First-principles data

1. Tl$_3$NbO$_4$ (P$\bar{3}$, #147): r2SCAN+rVV10 magnetic moment 0.00 Bohr magnetons per atom
2. Be$_4$TeO$_7$ (F$\bar{4}$3m, #216): HSE06 magnetic moment 0.00 Bohr magnetons per atom
3. Sr(OH)F (strontium hydroxyfluoride) (Pmn2$_1$, #31): r2SCAN static k value 7.1
4. Hg2O2·H2O (P21), element: O: r2SCAN, with a core hole average O 1s core-electron binding energy (CEBE) in the core-hole approach 529.39 eV, site-to-site spread in O 1s binding energy (max − min) 2.22 eV
5. RbLiSe (P4/nmm, #129): r2SCAN+rVV10 mean refractive index change per unit pressure 10.30 10⁻³ per GPa, maximum stress-optic constant C 15.7 per TPa, max. AOFM for longitudinal acoustic waves 6.67 10⁻¹⁵ s³/kg, Brillouin figure (n⁷p²/ρv)_max 175.9 10⁻⁹ m² s/kg
6. wurtzite gallium arsenide: HSE06 calculated band gap 1.29 eV [experiment: GaAs (cubic, F-43m): band gap 1.42 eV (direct)]
7. BaCrF$_8$ (P$\bar{1}$, #2): r2SCAN+rVV10 magnetic moment 0.12 Bohr magnetons per atom
8. Pt$_3$Al$_5$Si (C2/c, #15): r2SCAN mean atomic volume 16.8 Å³/atom